{"formula": "F solute at the 52.2° asymmetric (3 -4 0)/(2 -11 10) boundary, Σ75, in FCC Cu", "case": "lowest-energy solute arrangement identified, 4.17 per nm²", "xc": "LAK + Landauer transport", "remark": "the same calculation in r2SCAN missed its lab check on pure metals' clean boundaries; the solute changed the boundary's structure", "ΔRA relative to the clean boundary [fΩ m²]": 0.345, "specific resistance [fΩ m²]": 0.547, "mean electron reflectance [%]": 38.9, "specific Landauer conductance (per unit area) [×10¹⁵ S/m²]": 0.7122}
{"formula": "O-decorated Σ5 (310)[001] symmetric tilt grain boundary in bcc Mo", "case": "interstitial, 3.19 solute atoms/nm²", "xc": "LAK + Landauer transport", "remark": "the same calculation in r2SCAN missed its lab check on pure metals' clean boundaries", "ΔRA relative to the clean boundary [fΩ m²]": 0.347, "specific resistance [fΩ m²]": 1.05, "mean electron reflectance [%]": 55.4, "specific Landauer conductance (per unit area) [×10¹⁵ S/m²]": 0.5277}
{"formula": "Ti at the symmetric tilt GB in hcp Ru with boundary plane (11-21) and tilt axis [1-100]", "case": "taking the place of ruthenium atoms, 2.39 solute atoms per square nanometre", "xc": "r2SCAN + Landauer transport", "remark": "this method missed its lab check on pure metals' clean boundaries; may not be converged", "ΔRA relative to the clean boundary [fΩ m²]": 0.115, "specific resistance [fΩ m²]": 0.511, "mean electron reflectance [%]": 44.5, "specific Landauer conductance (per unit area) [×10¹⁵ S/m²]": 0.8704}
{"formula": "Al substituting for Ni at the Σ5 (310)[001] symmetric tilt grain boundary in CsCl-type NiAl", "case": "3.86 solute atoms per nm²", "xc": "LAK + Landauer transport", "remark": "the same calculation in r2SCAN missed its lab check on pure metals' clean boundaries; the solute changed the boundary's structure; may not be converged", "ΔRA relative to the clean boundary [fΩ m²]": 0.279, "specific resistance [fΩ m²]": 0.874, "mean electron reflectance [%]": 46.6, "specific Landauer conductance (per unit area) [×10¹⁵ S/m²]": 0.5330}
{"formula": "Sn substituting for Si at the Σ11 (113)[1-10] symmetric tilt grain boundary in fluorite CoSi2", "case": "2.13 solute atoms per nm²", "xc": "r2SCAN + Landauer transport", "remark": "this method missed its lab check on pure metals' clean boundaries; may not be converged", "ΔRA relative to the clean boundary [fΩ m²]": 0.030, "specific resistance [fΩ m²]": 2.02, "mean electron reflectance [%]": 61.8, "specific Landauer conductance (per unit area) [×10¹⁵ S/m²]": 0.3065}
{"formula": "P at the Σ11 (113)[1-10] symmetric tilt grain boundary in fcc Rh", "case": "interstitial, 1.19 solute atoms per nm²", "xc": "PBEsol + Landauer transport", "remark": "the same calculation in r2SCAN missed its lab check on pure metals' clean boundaries; may not be converged", "ΔRA relative to the clean boundary [fΩ m²]": 0.033, "specific resistance [fΩ m²]": 0.235, "mean electron reflectance [%]": 35.5, "specific Landauer conductance (per unit area) [×10¹⁵ S/m²]": 1.514}
{"formula": "nickel at a Σ7 (321)[-111] symmetrical tilt grain boundary in body-centered cubic tungsten", "case": "taking the place of tungsten atoms, 5.32 solute atoms per square nanometre", "xc": "PBEsol + Landauer transport", "remark": "the same calculation in r2SCAN missed its lab check on pure metals' clean boundaries; the solute changed the boundary's structure; may not be converged", "ΔRA relative to the clean boundary [fΩ m²]": 0.29, "specific resistance [fΩ m²]": 1.39, "mean electron reflectance [%]": 55.9, "specific Landauer conductance (per unit area) [×10¹⁵ S/m²]": 0.4026}
{"formula": "interstitial H at the (011) twin boundary in C54 TiSi2", "case": "3.53 solute atoms per nm², with a the shortest axis and c the longest", "xc": "LAK + Landauer transport", "remark": "the same calculation in r2SCAN missed its lab check on pure metals' clean boundaries", "ΔRA relative to the clean boundary [fΩ m²]": -0.079, "specific resistance [fΩ m²]": 0.732, "mean electron reflectance [%]": 31.1, "specific Landauer conductance (per unit area) [×10¹⁵ S/m²]": 0.4246}
{"formula": "W at the Σ5 (310)[001] symmetric tilt grain boundary in fcc Ir", "case": "taking the place of iridium atoms, 1.07 solute atoms per square nanometre", "xc": "r2SCAN + Landauer transport", "remark": "this method missed its lab check on pure metals' clean boundaries; may not be converged", "ΔRA relative to the clean boundary [fΩ m²]": 0.044, "specific resistance [fΩ m²]": 0.833, "mean electron reflectance [%]": 63.0, "specific Landauer conductance (per unit area) [×10¹⁵ S/m²]": 0.7564}
{"formula": "CsCl-type RuAl bicrystal with Cu-for-Al substitution at its Σ5 (310)[001] symmetric tilt boundary", "case": "solute coverage of 3.55 nm⁻²", "xc": "r2SCAN + Landauer transport", "remark": "this method missed its lab check on pure metals' clean boundaries; may not be converged", "ΔRA relative to the clean boundary [fΩ m²]": 0.25, "specific resistance [fΩ m²]": 2.64, "mean electron reflectance [%]": 77.5, "specific Landauer conductance (per unit area) [×10¹⁵ S/m²]": 0.2935}
{"formula": "Cu substituting for Al at the (101)[010] symmetric tilt grain boundary in θ-CuAl2", "case": "solute coverage of 1.08 nm⁻²", "xc": "LAK + Landauer transport", "remark": "the same calculation in r2SCAN missed its lab check on pure metals' clean boundaries; a lower structure of the clean boundary exists; may not be converged", "ΔRA relative to the clean boundary [fΩ m²]": -0.018, "specific resistance [fΩ m²]": 0.659, "mean electron reflectance [%]": 38.7, "specific Landauer conductance (per unit area) [×10¹⁵ S/m²]": 0.5870}